First-principles data

formula; case; functional; Al-F distance (bond that the reaction forms) [Å]; Al-F Mayer bond order (bond that the reaction forms)
reactant complex (RC) for the ligand-exchange reaction ReF₆ + AlCl₃ → ReClF₅ + AlCl₂F in the gas phase; spin-1/2 state; ωB97X-D3(BJ); 1.95; 0.38
product complex (PC) for the ligand exchange InHF₂(g) + AlH₃(g) → InH₂F(g) + AlH₂F(g); singlet state; ωB97X-D3(BJ); 1.66; 1.07